At the DFT (PBEsol) level, Ta4PtCu3Al4 (Amm2) (at 10 GPa) shows a density of states within about 0.4 eV of the Fermi level of 0.597 states/eV per atom.